crystal & symmetry & system & theory & remark & excess energy over the bulk crystal (0 K) [eV/atom] & excess energy per nominal surface area (0 K) [J/m²] \\
\hline
Cu (copper) & Fm$\bar{3}$m, no. 225 & freestanding 1.27-nm-diameter nanowire oriented along the [111] direction, 69 atoms per unit cell & PBEsol on rescaled r²SCAN geometries & not checked against measurements & 0.445 & 2.00 \\
WSi$_2$ (tungsten disilicide) & I4/mmm, no. 139 & freestanding 1.65-nm-diameter nanowire oriented along the [100] direction, modeled as a periodic W$_{17}$Si$_{34}$ cell of 51 atoms & r²SCAN & not checked against measurements; magnetic here, unlike the bulk, perhaps spuriously & 0.555 & 2.73 \\
RuAl (ruthenium aluminide) & Pm$\bar{3}$m, no. 221 & suspended (110)-oriented film, 2.32 nm in thickness,, number of atomic layers N = 11 & PBEsol on rescaled r²SCAN geometries & not checked against measurements & 0.180 & 2.54 \\
MoP (molybdenum phosphide) & P$\bar{6}$m2, no. 187 & freestanding 0.81-nm-diameter nanowire oriented along the [10$\bar{1}$0] direction, modeled as a periodic Mo$_{10}$P$_{10}$ cell of 20 atoms & r²SCAN & not checked against measurements; partly reconstructed from the ideal cut & 1.090 & 2.45 \\